HCOOH adsorbed on bare rutile SnO2(110), coverage 0.78 per nm², intact | r2SCAN+rVV10 (remark: depends on the slab's thickness; at best metastable, as a reacted form is lower in r2SCAN+rVV10) | adsorption energy (negative if bound) -1.47 eV
α-cristobalite SiO2(101) with 4.9 single silanols per nm², etch step (*CH2)(*O)2SiF + HF(g) + H2O(g) → (*O)2SiF2 + *CH3 + H2O(g) (HF breaking the Si-C back bond, with H2O as the proton's relay; CH2 in place of one of the site's O neighbours), 1.63 nm² cell | ωB97M-V//r2SCAN+rVV10 (remark: not checked against measurements) | co-adsorption energy of both molecules before reaction (negative if bound) -1.18 eV | reaction energy (from the separated reactants to the separated products) -0.48 eV | reaction energy (from the separated reactants to the separated products, at the best site found) -0.56 eV | reaction energy (from the separated reactants to the adsorbed products, before desorption) -1.02 eV | desorption energy of the gaseous product 0.54 eV
monoclinic HfO2, vanadium on the Hf site | r²SCAN | local moment on the V atom (charge -2, in its PAW sphere) 2.57 μB
β-Si3N4(0001) surface with OH and NH densities of 6.0 and 6.0 nm⁻², respectively, reaction O-H* + Hf(MeCp)2Me2 → O-Hf(MeCp)2Me* + CH4 (Hf(MeCp)2Me2 = dimethylbis(methylcyclopentadienyl)hafnium), surface cell area 1.50 nm² | rev-vdW-DF2//r2SCAN+rVV10 (remark: not checked against measurements; the slab has a lower form) | reaction energy (from the separated reactants to the adsorbed products) -2.36 eV | reaction energy (from the separated reactants to the separated products) -2.22 eV | reaction energy (from the separated reactants to the separated products, with the surface annealed) -2.33 eV | desorption energy of the gaseous product 0.14 eV
amorphous oxide with a metal composition of In:Ga:Zn = 2:3:1, O atom (bonded to 1 In and 2 Ga at 1.84 to 2.16 Å), undefected host, quenched structure no. 1 | r²SCAN (remark: such values missed their lab check; a learned potential made the glass) | quadrupole coupling C_Q of ¹⁷O 4.74 MHz | field-gradient asymmetry η 0.35
clean Cu(111) compared with amorphous SiO2 with an OH density of 4.1 nm⁻², initial uptake of HfCl4 after the inhibitor 2,2,6,6-tetramethyl-3,5-heptanedione (enol) (100 Pa; a full layer wherever it stays), precursor pressure of 10 Pa | transition-state theory on optB88-vdW//r2SCAN+rVV10 (no better than guessing on published processes) (remark: r2SCAN+rVV10 missed its lab check on sticking probabilities; first steps on ideal surfaces, not a film's selectivity; one patch of a glass that a learned potential made; the slab has a lower form; this approach missed its lab check on selectivity; uptake on Cu(111) may be too high; uptake on SiO2 is rough) | log10 of the uptake rate on Cu(111) over that on SiO2 (150 °C) 0.0 | log10 of the uptake rate on Cu(111) over that on SiO2 (250 °C) 1.3
θ-Al2O3 in C2/m, N on O's site, charge +2, spin 1/2, on the O site with 3 Al at a mean 1.83 Å, about C1 symmetry, nucleus: Al with 5 O at 1.85 to 2.01 Å and 1 N at 2.08 Å, 2.08 Å from the atom with the most spin | HSE (remark: the isotropic part lacks core polarization) | principal ²⁷Al hyperfine value (smallest in size) -11.5 MHz | principal ²⁷Al hyperfine value (middle in size) -15.1 MHz | principal ²⁷Al hyperfine value (largest in size) -15.5 MHz
W(CH2) adsorbed on Si-terminated tetragonal WSi2(112) | rev-vdW-DF2 (remark: this method missed its lab check) | formation energy (against W(s), CH4(g) and H2(g)) 1.55 eV
2H-MoS2, complex of Nb on the Mo site and N on the S site, 2H polytype, at the measured lattice, charge 0, Cs symmetry, local vibrational mode: the highest of 4 | r²SCAN | share of the mode's kinetic energy (on the defect's N) 0.87 | share of the mode's kinetic energy (on a Mo 1.99 Å from the defect's N, the higher in share of 2 such) 0.04 | share of the mode's kinetic energy (on a Mo 1.99 Å from the defect's N, the lower in share of 2 such) 0.04 | angle of the motion from the c axis (for the defect's N) 13 degrees
an isolated pair of neutral B and Cs atoms, lowest electronic state found | scalar-relativistic r2SCAN | highest occupied orbital energy (0.6 Å apart) -2.43 eV | highest occupied orbital energy (0.7 Å apart) -2.51 eV | highest occupied orbital energy (0.8 Å apart) -3.11 eV | highest occupied orbital energy (0.9 Å apart) -3.02 eV | highest occupied orbital energy (1 Å apart) -3.45 eV | highest occupied orbital energy (1.1 Å apart) -3.58 eV
aqueous conversion of [Co(C2H3O2)(OH)(H2O)4] (octahedral, quartet, ligand bound by 1 carboxyl O) to [Co(C2H3O2)(OH)(H2O)3] (trigonal bipyramidal, quartet, ligand bound by 1 carboxyl O), balanced by liquid water; ligand, in any protonation state: acetate | r2SCAN-D4/SMD//B3LYP-D4 with no outer waters (remark: not checked against measurements) | standard Gibbs energy change at 25 °C -2.7 kJ/mol
Br3 Ir1 in C2/m | rev-vdW-DF2 (remark: not checked against measurements; has imaginary modes) | harmonic free energy of formation at 200 °C (from solid Ir and Br2 gas at 1 bar) -0.178 eV/atom | harmonic free energy of formation at 300 °C (from solid Ir and Br2 gas at 1 bar) -0.115 eV/atom | harmonic free energy of formation at 400 °C (from solid Ir and Br2 gas at 1 bar) -0.053 eV/atom
gaseous MoCp(CO), name: carbonyl(cyclopentadienyl)molybdenum | ωB97X-D3(BJ) (remark: a ground state's spin is unsure) | zero-point energy 2.528 eV
amorphous In-Ga mixed oxide with a molar In-to-Ga ratio of 1:5, O atom (bonded to 2 In and 2 Ga; 3.96 Å from the defect) at an O vacancy holding two H (charge +2; as one H on metal and a hydroxyl; the missing O was bonded to 1 In and 3 Ga; nearest metals Ga at 1.9 Å, Ga at 2.2 Å, Ga at 2.3 Å, In at 2.5 Å and Ga at 3.6 Å) | r²SCAN (remark: not checked against measurements; a learned potential made the glass; without the cell's charged background, about 0.2 eV higher per unit of positive charge; with the core hole its sign may differ) | initial-state O 1s binding-energy shift (relative to its element's mean in the defect-free film) -0.04 eV | initial-state O 1s binding-energy shift (relative to the same atom without the defect) 0.40 eV
gas-phase dissociation ZrCpMe2⁻ → ZrCpMe + CH3⁻ | ωB97M-V//ωB97X-D3(BJ) (remark: not checked against measurements; a ground state's spin is unsure) | dissociation energy at 0 K 3.30 eV
Os1 Si1 Ti1 in Ima2, r²SCAN meta-GGA geometry, axes labelled b, a, c from longest to shortest | r2SCAN + SOC + Boltzmann transport with a constant mean free path (remark: the same calculation in r2SCAN missed its lab check; so anisotropic that a polycrystal's value can lie far from the mean) | apparent carrier density from the size of the mean Hall coefficient at 295 K 2.65 ×10²² cm⁻³ | Hall mobility at 295 K per nm of mean free path 0.615 cm²/(V s)